Calculated properties

compound & symmetry & system & theory & result \\
\hline
KGaAs₄ & Pnma & - & the study of doping limits (r2SCAN, against HSE06's band edges) & p-type doping limit above the valence-band top 0.00 eV; n-type doping limit below the conduction-band bottom -0.22 eV \\
ScBeAlC2 & P3m1 & neutral Be vacancy & r2SCAN meta-GGA & change of the net moment by a vacancy 0.00 μB \\
Ca₁₇CuMo₅ReO₃₆ & P1 & - & HSE06 hybrid DFT & calculated band gap with spin-orbit coupling 1.61 eV \\
V16N17 & P-6m2 & - & r2SCAN meta-GGA & bulk modulus 352 GPa \\
CdAl₂GeAs₄ & I4̄ & - & r2SCAN with spin-orbit coupling & linear coefficient of the conduction edge's spin splitting in r2SCAN 0.11 eV Å; share of Rashba's pattern in the conduction edge's spins in r2SCAN 57 %; share of the conduction edge's spins on one axis in r2SCAN 67 %; overall share of the conduction edge's spins on one axis in r2SCAN 36 %; valley splitting of the valence edge in r2SCAN 0.000 meV \\
BaCa₃Te₄O₁₆ & P2 & - & r2SCAN meta-GGA & formation energy -1.9 eV/atom \\
KLu₂CuS₄ & Cmcm & - & r2SCAN meta-GGA & volume 22 Å³/atom \\
ordered BSe₀.₅S₀.₅ & R3m & - & HSE06+D3 & calculated least direct gap 4.04 eV; calculated band gap with spin-orbit coupling 2.58 eV; density 3.86 g/cm³; energy above competing phases 38 meV/atom \\
Li₂(NH₃)₂AsH & C2 & - & G0W0@r2SCAN & calculated band gap by G0W0 3.70 eV \\
Ac₂MgSiN₄ & P2₁/m & - & r2SCAN+rVV10 & formation energy -1.4 eV/atom \\
ScNi4In & F-43m & - & r2SCAN meta-GGA & shear modulus 71 GPa; Young's modulus 185 GPa \\
Ac₂OsN₃ & Immm & - & r2SCAN+rVV10 & magnetic moment 0.0 μB/atom \\